According to DFT-r2SCAN, hexagonal La3BeVS7 (space group P6_3) has a ΔE_hull of 27 meV per atom, a cohesive energy of 5.42 eV/atom and a density of 4.33 g/cm³.